First-principles data

| Compound | Symmetry | System | Method | Result |
|---|---|---|---|---|
| SeSn | - | 2D form, isotropic in-plane strain of +0.75% | LDA | strain energy E_s 1.072 meV/atom; average in-plane stress (tensile positive) 0.498 N/m |
| La₂SSe₂ | P6̄m2, No. 187 | biaxial ε_∥ = +1.2%, (101̄0) plane | r²SCAN | strain energy E_s 2.000 meV/atom; mean biaxial stress (tension positive) 0.794 GPa |